Be4P6N12Te (I-43m) | hybrid DFT (HSE06) | calculated band gap 4.94 eV